DFT results

compound, system, functional, result
B3 zinc monoxide, "ε_[111] = +3%, uniaxial", Tersoff (force field), "energy relative to the unstrained cell 5.030 meV/atom; uniaxial stress, positive in tension 4.703 GPa"
NbVS4, "atomically thin sheet, uniaxial strain ε_xx = -1%, x ∥ shortest lattice vector", GGA-PBE, "density of states within about 0.2 eV of the Fermi level 0.435 states/eV per atom; spin polarisation near the Fermi level -25.22 %; largest spin moment on one atom 1.004 μB; energy relative to the unstrained cell 0.945 meV/atom; uniaxial stress, positive in tension -0.899 N/m"